crystal  space group  case  theory  remark  result  expt.
CdInAlO4  R3m  -  PBE  -  elastic stiffness constant C13 118.0 GPa; elastic stiffness constant C33 270.6 GPa; elastic stiffness constant C44 24.50 GPa; Poisson's ratio (Voigt–Reuss–Hill average) 0.383; polycrystalline longitudinal sound velocity 5.812 km/s; isotropic aggregate VS 2.534 km/s  -
Na2Mg2SbAs  Pmma  Te substituting for Sb, 1 in 4  r2SCAN  doubtful: the moment doesn't fit the electron count, so bands are partly filled on this k-mesh  net magnetic moment of the simulation cell (spin only) 0.570 μB; largest atomic spin magnetic moment 0.011 μB  -
(100)-oriented BaCdSbF surface  P4/nmm  4.6 Å film  PBE+D3(BJ)  -  calculated bandgap energy 0.72 eV  -
CdSnS2  P4/mmm  -  PBEsol  -  density of states within about 0.2 eV of the Fermi energy 0.187 states/eV per atom  -
indium (In)  R-3m  (0001) face, 22.7 Å film  PBEsol  doubtful: it includes the strain energy of another functional's geometry  surface energy σ 0.41 J/m2  In (I4/mmm): mean surface energy = 0.63 J/m² (generally measured just below melting point)
(100)-oriented Pt3Se4Te2 surface  C2/m  6.7 Å film  PBEsol  -  E_vac − EF 5.39 eV  -
SbVC2  R3m  neutral vanadium-on-Sb antisite defect, 28-atom cell  PBE  -  mean outward relaxation of the nearest neighbours around the defect 0.022 Å; largest atomic shift in the host crystal 0.239 Å  -
(11-20)-oriented PtAgCu3 surface  R3m  6.8 Å film  r2SCAN  -  calculated bandgap energy 0.00 eV  -